{"formula": "Fe2Co5PtNi4", "sg": "P-1", "xc": "DFT (r2SCAN)", "net magnetization [μB/atom]": 1.53}
{"formula": "FeCo4Pd3", "sg": "Pm, no. 6", "xc": "DFT (r2SCAN)", "net magnetization [μB/atom]": 1.44}
{"formula": "HfZrVN3", "sg": "Imm2, no. 44", "xc": "DFT (r2SCAN)", "net magnetization [μB/atom]": 0.37}
{"formula": "Hf3Zr2MnGaSb2", "sg": "Amm2, no. 38", "xc": "HISS", "net magnetization [μB/atom]": 0.42}
{"formula": "EuPdP", "sg": "P6_3/mmc, no. 194", "xc": "DFT (r2SCAN)", "net magnetization [μB/atom]": 2.19}
{"formula": "Nb2MoCo(1 1 0) surface", "sg": "Fm-3m, no. 225", "case": "film thickness 6.6 Å", "xc": "HISS", "net magnetization [μB/atom]": 0.34}
{"formula": "PtNi2(0 0 1) surface", "sg": "I4_1/amd, no. 141", "case": "film thickness 5.5 Å", "xc": "DFT (PBEsol)", "net magnetization [μB/atom]": 0.67}
{"formula": "NaFeP(1 0 1) surface", "sg": "P4/nmm, no. 129", "case": "film thickness 9.8 Å", "xc": "WC", "remark": "doubtful: the result may owe much to the strain of another method's geometry", "net magnetization [μB/atom]": 0.49}
{"formula": "Nb4CrN5(1 0 0) surface", "sg": "I4/m, no. 87", "case": "film thickness 3.4 Å", "xc": "DFT (PBEsol)", "remark": "doubtful", "net magnetization [μB/atom]": 0.30}
{"formula": "LiFePb2O6", "sg": "C2/c", "xc": "hybrid DFT (HSE06)", "remark": "not the ground state", "net magnetization [μB/atom]": 0.50}
{"formula": "SrMn2F6(10-11) surface", "sg": "P-31m, no. 162", "case": "film thickness 3.5 Å", "xc": "hybrid DFT (HSE06)", "net magnetization [μB/atom]": 1.11}
{"formula": "Ti2Co(0 0 1) surface", "sg": "I4/mmm, no. 139", "case": "film thickness 9.5 Å", "xc": "DFT (PBEsol)", "remark": "doubtful", "net magnetization [μB/atom]": 0.00}